formula, system, functional, remark, result
"1,3-cyclohexadiene adsorbed on Rh(111)", "chd: 1,3-cyclohexadiene", RPBE//rev-vdW-DF2, the same calculation in rev-vdW-DF2 missed its lab check on binding energies, Gibbs adsorption energy within the harmonic approximation at 200 °C and 10 Pa 0.66 eV; Gibbs adsorption energy within the harmonic approximation at 300 °C and 10 Pa 0.94 eV; Gibbs adsorption energy within the harmonic approximation at 400 °C and 10 Pa 1.23 eV
"SiC (polytype 3C, space group F-43m, dopant P, C-site dopant occupancy 6.25%, concentration 3.0×10²¹ cm⁻³)", "without spin-orbit coupling, periodic arrangement of neutral dopant atoms, undoped bulk r2SCAN cell dimensions", r2SCAN meta-GGA, the same calculation in HSE06 missed its lab check, "electron optical mass (pristine host, rigid-band model, same carrier concentration) 0.413 m0; unscreened intraband plasma energy ħω_p of the dopant-free host with the Fermi level rigidly shifted to the same electron density 3.18 eV"
dissociation step HCp(ad) → Cp(ad) + H(ad) on the Al/Co termination of CoAl(110), -, RPBE//rev-vdW-DF2, -, activation energy from the adsorbed reactant 0.80 eV; apparent activation energy relative to the gas-phase reactant 0.09 eV
glassy MgSiO3, "reaction Si-O + H2O → Si-OH + H-O of one molecule with one Si-O bond, lowest-lying among such bonds considered", PBE0-D3(BJ) on r2SCAN+rVV10 geometries, the same calculation in r2SCAN+rVV10 missed its lab check on reaction energies; a learned potential made the glass; the search is unsure in glasses with a metal, "ΔE_rxn (vs. free molecule + empty glass, negative = favourable) -0.93 eV"
"TiSi2(001) (C54, bare) vs. HfO2 (amorphous, 6.7 OH/nm²)", "initial uptake of tetrakis(dimethylamido)hafnium after the inhibitor (dimethylamino)trimethylsilane (100 Pa; a full layer wherever it stays), precursor partial pressure 10 Pa", transition-state theory on optB88-vdW//r2SCAN+rVV10 (no better than guessing on published processes), "r2SCAN+rVV10 missed its lab check on sticking probabilities; first steps on ideal surfaces, not a film's selectivity; one patch of a glass that a learned potential made; the limits are for a further step that takes 1 s or no time; the slab has a lower form; this approach missed its lab check on selectivity; uptake on HfO2 is rough; uptake on TiSi2(001) is rough", "lower bound on log₁₀(r_TiSi2(001)/r_HfO2) at 150 °C -12.5; lower bound on log₁₀(r_TiSi2(001)/r_HfO2) at 250 °C -10.1; upper estimate of the log10 relative uptake rate, TiSi2 (001) versus HfO2, at 150 °C 0.4; upper estimate of the log10 relative uptake rate, TiSi2 (001) versus HfO2, at 250 °C 0.1"
hexafluorobutadiene adsorbed on bare anatase TiO2(101), "non-dissociative adsorption, θ = 0.86 nm⁻²", r2SCAN+rVV10, "at best metastable, as a reacted form is lower in r2SCAN+rVV10", "total Bader charge summed over the adsorbate atoms, net of nuclear charge 0.00 e; vacuum level shift upon adsorption -0.61 eV"
fcc-Ir(111)/Cl/fcc-Ir(111) with an interfacial Cl areal density of 6.9 nm⁻², "lower layer first, close-packed directions parallel, aligned electrodes", r2SCAN meta-GGA, an idealized interface, mean net atomic charge of interlayer Cl (Bader analysis) -0.38 e; shortest Cl–Ir interatomic distance 2.40 angstrom
non-crystalline Al2O3 with 7.2 surface OH groups per square nanometer, "reaction [C4H7O2]* + Mo(CO)6 → [C4H7O2]Mo(CO)5* + CO at a full inhibitor layer of butanoic acid (bound by nPrCOOH + OH* → C4H7O2* + H2O; 4.5 per nm²), slab cell with a surface area of 1.11 nm²", r2SCAN+rVV10, one patch of a glass that a learned potential made; the slab has a lower form, Bader charge of the reacting O atom at the transition state -1.25 e; Bader charge of the reacting Mo atom at the transition state 1.46 e; Bader charge of the reacting C atom at the transition state 1.15 e
bare Cu(111), "band of the bend of CH bonded to two C (mixed with the C-C stretch of CH bonded to two C; bend of CH bonded to two C and Cu; the 4th highest in wavenumber of 8 such; one mode per cell) at the reacting site after the step aniline → NHPh* + H* (aniline dissociates at a bond to H), 0.9 nm² cell", DFT (PBEsol), not checked against measurements; the product may have lower forms, out-of-plane IR intensity per cell 0.1 km/mol
wurtzite AlN with Sc on 25% of the cation sites, "(0001) film at +3% biaxial strain, one quasi-random Al36Sc12N48 cell", DFT (PBEsol), the same calculation in r2SCAN+rVV10 missed its lab check, ε∞ (E ⊥ c) 5.28; ε∞ parallel to c 5.64
fourth transition state in the aqueous cleavage of the Si-O bond of SiF3-OH by H3PO4, "3 further explicit waters, etchant at 1 mol/L, associative path; at this point: Si-O breaks", ωB97M-V/SMD//B3LYP-D4, -, Si-O WBO (bond to leaving group) 0.04; intrinsic atomic orbital (IAO) charge on the Si center 2.04 e; net atomic charge of the leaving O from IAO population analysis -0.72 e
"silanol-terminated SiO2 (α-cristobalite, (101) face) with 4.9 single ≡Si–OH sites per nm²", "Si atom (in C2H7NSi; bonded to H and N, and to O of the surface) of the adsorbed product of the step O-SiH(NMe2)2* + H → O-SiH(NMe2)* + HNMe2 (earlier: SiH(NMe2)3 binds at O-H and loses NMe2 as HNMe2), coverage 0.61 × 10¹⁴ cm⁻²", PBEsol ΔSCF on r2SCAN+rVV10 geometries, not checked against measurements; the product may have lower forms, core-level Si 2p3/2 binding-energy shift (relative to Si bonded to H and 3 N in gaseous SiH(NMe2)3) 1.52 eV
CH2NH* dissociation into CH2* + NH* on the silicon-terminated (210) surface of TiSi (b < c < a setting), -, r2SCAN+rVV10//rev-vdW-DF2, not checked against measurements, reaction energy at infinite separation of the adsorbed species -1.16 eV
the aqueous reaction Si(OH)2(CH3)(OSiH3) + NH2OH → Si(OH)2(CH3)(ONH2) + SiH3(OH), "undissociated molecules at 1 mol/L in pure water, no explicit solvent", DLPNO-CCSD(T)/CBS//B3LYP-D4 plus ωB97M-V/SMD solvation, checked against only a few measurements, Gibbs free energy of reaction at 25 °C 19.3 kJ/mol
GaAs, "Si-vacancy pair (Si(Ga)–V(As)), spin-polarized, total moment 1 μB at charge state +1 and 0 μB at charge state 0", r2SCAN meta-GGA, one charge is never the lowest (negative U), total mass-weighted distortion ΔQ (+1/0) 2.74 amu^½ Å; maximum atomic displacement between charge states +1 and 0 0.24 angstrom
amorphous indium gallium zinc oxide with an atomic ratio of In:Ga:Zn = 5:1:6, "mean spectrum of 8 random O atoms, defect-free, melt-quenched sample 2, broadened by 1 eV, energy scale aligned to the experimental peak of ZnO", LAK with a full core hole on r2SCAN geometries, not checked against measurements; a learned potential made the glass, absolute height of the 1st of 2 peaks in the oxygen K-edge absorption spectrum 0.92 Mb; X-ray absorption cross-section σ at the 2nd of 2 O K-edge peaks 0.68 Mb
O(2×1)/Mo(110) with threefold-hollow adsorption at θ_O = 0.5, "Ru atom (in O4Ru; bonded to 4 O, and to 2 Mo of the surface) of reacted RuO4 (split into O3Ru (on Mo) and O (on Mo)), coverage 0.89 × 10¹⁴ cm⁻²", PBEsol ΔSCF on r2SCAN+rVV10 geometries, "its lab check passed, but had no case like this; its calibration, in a metal, may not carry over; other products may be lower; less sure for a transition metal in a compound", Ru 3d5/2 core-electron binding energy (CEBE) from EF on a scale anchored to one measured line 280.83 eV
m-HfO2(001) on a-SiO2, O atom (bonded to 3 Hf at 2.02 to 2.09 Å; 2.9 Å from the defect's centre; 3.2 Å into the monoclinic HfO2 from the interface) at an O vacancy with added 2 H (charge -2; 1.2 Å into the monoclinic HfO2 from the interface) in a stack, HSE06 ΔSCF, atoms' shifts narrowly missed their lab check; one small model of the interface, O 1s core-level shift relative to the same atom in the defect-free structure -0.62 eV
low-density amorphous structure of InGaZnO4 at 5.24 grams per cubic centimetre, "O atom (bonded to 1 In, 2 Ga and 1 Zn at 1.90 to 2.27 Å), pristine structure from quench run 6", r2SCAN with semicore states, such values missed their lab check; a learned potential made the glass, electric quadrupole coupling constant C_Q of the O-17 nucleus -3.33 MHz
amorphous Ga-Zn-O (Ga:Zn = 1:2) containing one interstitial O2 molecule, "site: beside a void, form at q = 0: triplet O2, metal bonds: none on either O, EC − EF = 0 eV, reference: O2(g)", r2SCAN meta-GGA, "a learned potential made the glass; not checked against measurements, and a related check on crystals missed; without dispersion; one site in one model", energy of formation for charge state 0 -0.04 eV
Cl⁻ production by DEA to gas-phase AlCl(NH3) with Al(NH3) as the neutral fragment, -, ωB97M-V//ωB97X-D3(BJ), not checked against measurements; a structure keeps a stray imaginary mode, thermochemical onset at 0 K 1.68 eV
clean (100)-oriented TiN surface, "Si atom (bonded to 2 N and 2 C) of intact adsorbed SiMe2(NMe2)2, coverage 0.86 × 10¹⁴ cm⁻²", r2SCAN+rVV10, -, bond length d(Si-N) 1.79 angstrom; shortest Si–C bond length 1.86 angstrom; maximum Si–C bond length 1.88 angstrom; height above the topmost non-hydrogen atom of the adsorbate-free surface 3.2 angstrom
the reaction CH3N* → CH2N* + H* on Al/Ni-terminated NiAl(110), -, r2SCAN+rVV10//rev-vdW-DF2, the same calculation in rev-vdW-DF2 missed its lab check, activation energy from the adsorbed reactant 0.94 eV
gaseous PEt2, name: diethylphosphorus, B2GP-PLYP-D3(BJ)//ωB97X-D3(BJ), not checked against measurements, IP_vert 7.92 eV; adiabatic ionization energy (AIE) 7.44 eV; vertical first electron affinity 0.53 eV; adiabatic electron affinity EA_ad 0.69 eV; vertical electron detachment energy of the anion 0.75 eV